Cs2Hg2Br2ICl3 (space group Pm) by GGA-PBEsol (remark: doubtful: the cell and its end members may not have kept one structure) -> E$_{mix}$ (ref. CsHgBrI$_2$ and CsHgBrCl$_2$, both P21/m) 4.999 meV per atom